Crystal, Space group, System, Theory, Remark, Substitution energy E_sub [eV]
MgZnO2, No. 115, "aluminum substituting for zinc (Al_Zn), 1 in 8", PBE+D3(BJ), doubtful: it includes the strain energy of another functional's geometry, -2.64